Relaxed structures from a DFT study of the etch step *RuO3 + *Cl → RuO3Cl(g) (the Ru is an adatom, and takes Cl from the terrace) on Ru(0001) with 6.0 Cl per nm² on its terrace

They can include metastable forms and reference structures, such as a clean host or a free molecule. Learned potentials proposed many of the starting structures, and made any amorphous part.

A molecule (1 Cl, 3 O and 1 Ru atoms, net moment 1 μB), relaxed in r2SCAN+rVV10:
5
pbc="F F F"
Ru 0.083 -0.117 0.106
O 1.749 -0.253 -0.07
O -0.64 -0.456 1.584
O -0.666 -1.08 -1.094
Cl -0.527 1.905 -0.527
